First-principles data

Task: estimate the r²SCAN + harmonic transition-state theory result for F migration by the interstitial mechanism in Ta4N5 (space group I4/m) (on the way F takes a site of N and pushes that atom out, in the fastest direction, along [001], under 1 bar each of HF and H2, as if the solution stayed dilute and no compound formed) (remark: not checked against measurements; one hop wasn't confirmed by a DFT saddle, so a barrier may be higher).
Answer: log₁₀ of the permeability Φ (atoms m⁻¹ s⁻¹) at 100 °C -58.6, log₁₀ of the permeability Φ (atoms m⁻¹ s⁻¹) at 400 °C -24.5 and log₁₀ of the permeability Φ (atoms m⁻¹ s⁻¹) at 800 °C -8.6

Q: What does r²SCAN on r²SCAN+rVV10 geometries give for a P atom (bonded to O and 3 Cl) of intact adsorbed POCl3 on bare Cu(111) (coverage 1.14 per nm²) (remark: at best metastable, as a reacted form is lower)?
A: The Bader effective charge of phosphorus in the ground state is 3.04 e, the net Bader charge of the core-ionized phosphorus atom, core-hole charge included is 1.82 e and the adsorbate's uptake of Bader electrons in response to core ionisation (overstates the charge transfer) is 1.07.

Q: What does LAK on r²SCAN geometries give for an In atom (bonded to 5 O and 1 H; to 6 O without the defect; 1.95 Å from the defect) at interstitial H (charge -1; as H on metal; nearest metals Zn at 1.7 Å, In at 2.0 Å, Zn at 2.7 Å, In at 2.8 Å and Zn at 2.9 Å) in amorphous indium-zinc oxide (1:2 In:Zn) (remark: such values missed their lab check, which had only other elements; a learned potential made the glass; usually not the lowest form at this charge; includes a lasting rearrangement of the glass)?
A: The ¹¹⁵In quadrupolar coupling constant C_Q is 105 MHz.

Task: estimate the transition-state theory on HSE06-D3(BJ)//r²SCAN+rVV10 result for the etch step (*Ge)(*GeH)2Ge(OH) + HF(g) → (*GeH)2GeF(OH) + *GeH (HF breaking the Ge-Ge back bond) on Ge(110), with one H on each top Ge atom (1.36 nm² cell) (remark: r2SCAN+rVV10 missed its lab check on barriers).
Answer: log10(r/s⁻¹) for barrier crossing per vacant site from the gas at 1 Torr and 25 °C -21.5, log10(r/s⁻¹) for barrier crossing per vacant site from the gas at 1 Torr and 250 °C -10.9, log10(r/s⁻¹) for barrier crossing per vacant site from the gas at 1 Torr and 600 °C -5.2, log10 of the rate constant in s⁻¹ for reaction from the adsorbed state at 25 °C -20.3, log10 of the rate constant in s⁻¹ for reaction from the adsorbed state at 250 °C -6.2 and log10 of the rate constant in s⁻¹ for reaction from the adsorbed state at 600 °C 1.3